{"compound": "SiC", "system": "Br migration by the interstitial mechanism, 3C, charge +1", "method": "RPA+ on HSE06's orbitals", "remark": "r2SCAN's barrier changed by -0.31 eV from the smaller supercell to the larger, so it may not be converged in the cell's size; In r2SCAN a form with the displaced host atom further from the guest, or the host further rearranged, lies up to 0.4 eV below the lowest compact form; this method missed its lab check", "E_mig for diffusion in three dimensions [eV]": 1.51}
{"compound": "cuprite Cu2O", "space_group": "Pn-3m", "system": "H diffusing interstitially, q = +1", "method": "r²SCAN", "barrier to long-range migration in three dimensions [eV]": 0.25}
{"compound": "BN", "space_group": "P63/mmc", "system": "Si migration by the interstitial mechanism, hexagonal, charge +2", "method": "r²SCAN", "barrier to migration along the (0 0 1) plane [eV]": 0.51}
{"compound": "Cd4Te3Se", "space_group": "P-43m", "system": "Cd diffusing interstitially, ion charge: 2, path: the easiest", "method": "r²SCAN+rVV10 on a learned potential's paths", "E_mig [eV]": 0.50}
{"compound": "corundum Al2O3", "system": "H diffusing interstitially, q = -1", "method": "CCSD(T) embedded in RPA+", "remark": "this method missed its lab check", "E_mig for diffusion in three dimensions [eV]": 1.49}
{"compound": "rutile TiO2", "space_group": "P42/mnm", "system": "Zr diffusing interstitially, q = +4", "method": "HSE06", "remark": "In r2SCAN a form with the displaced host atom further from the guest, or the host further rearranged, lies up to 0.5 eV below the lowest compact form", "[0 0 1] migration barrier [eV]": 1.44}
{"compound": "Sc2O3", "space_group": "Ia-3", "system": "Mg migration by the vacancy mechanism, bixbyite, on Sc's site, paired with a vacancy of Sc, charge -4", "method": "HSE06", "remark": "The guest and the vacancy have formal charges of one sign, so they may repel, and be kept together only by the definition", "barrier to long-range migration in three dimensions [eV]": 2.36, "highest saddle-point energy for solute jumps [eV]": 1.86}
{"compound": "TiMoAl6", "space_group": "P4/mmm", "system": "Al migration by the vacancy mechanism, path: the easiest", "method": "r²SCAN on a learned potential's paths", "E_mig [eV]": 1.56}
{"compound": "BAs", "system": "Zn migration by the interstitial mechanism, zinc-blende, charge 0", "method": "HSE06", "remark": "In r2SCAN a form with the displaced host atom further from the guest, or the host further rearranged, lies up to 0.3 eV below the lowest compact form; this method missed its lab check", "E_mig for diffusion in three dimensions [eV]": 0.73}
{"compound": "InP", "system": "Ru diffusing interstitially, q = +1, unpaired electrons: 3", "method": "HSE06", "remark": "The search reached its limit of time before it had tried every likely hop, so a lower path is likelier than usual", "E_mig for diffusion in three dimensions [eV]": 0.58}
{"compound": "corundum-type Mg4Ta2O9", "space_group": "P-3c1", "system": "Mg migration by the interstitial mechanism, charge: 2, path: the easiest", "method": "HSE06 on a learned potential's paths", "E_mig [eV]": 2.11}
{"compound": "bulk 2H-MoS2", "space_group": "P63/mmc", "system": "Sn diffusing interstitially, q = 0, unpaired electrons: 2", "method": "r²SCAN", "remark": "r2SCAN's barrier changed by -0.24 eV from the smaller supercell to the larger, so it may not be converged in the cell's size; In r2SCAN, at the lowest form, 2.0 electrons are in levels that lie above the host's conduction edge or under 0.15 eV below it, so they may be the host's, and the defect may not hold this charge there; In r2SCAN, at the highest saddle, 1.0 electrons are in levels that lie above the host's conduction edge or under 0.15 eV below it, so they may be the host's, and the defect may not hold this charge there; If the spin changes on the way, to 0 unpaired electrons, the barrier in r2SCAN could be as low as 0.82 eV", "barrier to migration along the (0 0 1) plane [eV]": 0.97}
{"compound": "Ir", "system": "vacancy-assisted diffusion of substitutional vanadium on Ir sites", "method": "r²SCAN", "barrier to long-range migration in three dimensions [eV]": 2.50, "highest saddle-point energy for solute jumps [eV]": 2.00, "diffusion activation energy [eV]": 4.27, "energy of vacancy formation [eV]": 1.58, "E_b (solute–vacancy, positive = attractive) [eV]": -0.20}
{"compound": "ZnSe", "system": "C diffusing interstitially, q = +2", "method": "r²SCAN", "remark": "this method missed its lab check", "E_mig for diffusion in three dimensions [eV]": 0.63}
{"compound": "double perovskite Ba2NiMoO6", "system": "migration of the Ba vacancy, ion charge: 2, path: the easiest", "method": "r²SCAN+U on a learned potential's paths", "E_mig [eV]": 4.29}
{"compound": "zircon-type HfSiO4", "space_group": "I41/amd", "system": "Mo diffusing interstitially, q = +2, unpaired electrons: 2", "method": "HSE06", "[0 0 1] migration barrier [eV]": 1.13}